Computed values

- isolated neutral O–Cs atom pair, lowest-energy state found, zero impact parameter, as a function of c.m. collision energy: scalar-relativistic LDA (remark: not checked against measurements) classical turning point at 1000 eV 0.4754 Å, classical turning point at 3000 eV 0.3102 Å
- Mn + Mn system (two neutral atoms in free space), lowest-energy state found, zero impact parameter, as a function of c.m. collision energy: scalar-relativistic ωB97M-V (remark: not checked against measurements) classical turning point at 3 eV 1.864 Å, classical turning point at 10 eV 1.322 Å, classical turning point at 30 eV 1.109 Å, classical turning point at 100 eV 0.889 Å, classical turning point at 300 eV 0.692 Å, classical turning point at 1000 eV 0.510 Å
- isolated neutral He–Rh atom pair, lowest-energy state found, zero impact parameter, as a function of c.m. collision energy: scalar-relativistic MP2 (remark: not checked against measurements; less sure, as one determinant describes the pair poorly) classical turning point at 3 eV 1.273 Å
- an isolated pair of neutral S and Ir atoms, lowest electronic state found, head-on collision, by centre-of-mass energy: scalar-relativistic ωB97M-V (remark: not checked against measurements; lacks spin-orbit coupling, which matters here) classical turning point at 1 eV 1.613 Å, classical turning point at 3 eV 1.560 Å, classical turning point at 10 eV 1.444 Å, classical turning point at 30 eV 1.275 Å, classical turning point at 100 eV 1.045 Å
- isolated neutral H–P atom pair, lowest-energy state found, zero impact parameter, as a function of c.m. collision energy: scalar-relativistic r²SCAN (remark: not checked against measurements) classical turning point at 1000 eV 0.1138 Å, classical turning point at 3000 eV 0.0518 Å
- isolated neutral Na–Ga atom pair, lowest-energy state found, zero impact parameter, as a function of c.m. collision energy: scalar-relativistic LDA (remark: not checked against measurements) classical turning point at 1000 eV 0.4372 Å, classical turning point at 3000 eV 0.2883 Å
- isolated neutral F–Lu atom pair, lowest-energy state found, zero impact parameter, as a function of c.m. collision energy: scalar-relativistic MP2 (remark: not checked against measurements) classical turning point at 1 eV 1.384 Å, classical turning point at 3 eV 1.348 Å, classical turning point at 10 eV 1.254 Å, classical turning point at 30 eV 1.099 Å, classical turning point at 100 eV 0.879 Å, classical turning point at 300 eV 0.685 Å
- an isolated pair of neutral Ca and Sc atoms, lowest electronic state found, head-on collision, by centre-of-mass energy: scalar-relativistic PBE0 (remark: not checked against measurements) classical turning point at 1000 eV 0.4804 Å, classical turning point at 3000 eV 0.3165 Å